Calculated properties

cubic Y2O3 (Ia-3), Ca on Y's site next to N on O's site, charge +2, spin 1, on the Y site with 6 O at a mean 2.28 Å, about C1 symmetry, nucleus: Y with 5 O at 2.16 to 2.31 Å and 1 N at 2.70 Å, 2.7 Å from the atom with the most spin / PBEsol on HSE06 geometries (remark: the isotropic part lacks core polarization) / isotropic ⁸⁹Y hyperfine coupling a: -2.91 MHz / axial ⁸⁹Y hyperfine coupling b (A∥ = a + 2b): -1.12 MHz